Mn3FeCoPd2Ni [C2/m]
functional: MACE-MPA-0 (machine-learned potential)
remark: doubtful: the cell and its end members may not have kept one structure
E_mix (ref. Fe4CoPd2Ni and Mn4CoPd2Ni, both I4/mmm): 30.62 meV/atom